DFT results

crystal, space group, case, functional, result
ZnSn4Sb5, R3m, -, r²SCAN+rVV10, "overall nucleus-to-nucleus thickness of the 2D sheet 17.25 Å; monolayer strain on release from the crystal 0.0 %; bulk interlayer spacing 20.85 Å; d_min (interlayer, atom to atom) 3.36 Å"
CuMg2GaS4, I-42m, "Mg_Cu, optimal growth conditions for forming the defect", r²SCAN with HSE06 band edges, defect formation energy at the valence band maximum (q = +1) -1.31 eV; defect formation energy at the valence band maximum (q = -1) 4.24 eV
germanium disulfide, I-42d, Ge_S, r²SCAN with HSE06 band edges, emission FWHM at 300 K for electron capture in charge state +2 0.48 eV
CoSc7Cl12(10-10) surface, R-3, "Cl termination above Cl, a half-occupied layer of Sc2Cl2, ScCl, Cl, ScCl and CoSc", DFT (r2SCAN), out-of-plane displacement of outer chlorine atoms (positive away from the slab centre) -0.07 Å
3C-silicon carbide, F-43m, O_C–P_Si center, DFT (r2SCAN), "relative energy of the most stable configuration found at 3.61 Å separation (q = +3, closest pair set to zero) -0.84 eV"
Cu2GaAlSe4(110) surface, I-4, "CuGaSe2 termination above CuAlSe2, from the bulk band edges", DFT (r2SCAN), ionisation energy 5.2 eV
SrAlB3O7, Cmme, "(221) surface, ending in half a plane of O over half a plane of O and BO, from the bulk band edges", hybrid DFT (HSE06), ionisation energy 8.6 eV
BaBi2O6, P-31m, "K_Ba, assuming phase equilibrium with the bulk decomposition products", r²SCAN with HSE06 band edges, defect formation energy at the valence band maximum (q = +1) 1.68 eV; defect formation energy at the valence band maximum (q = 0) 2.46 eV; defect formation energy at the valence band maximum (q = -1) 3.40 eV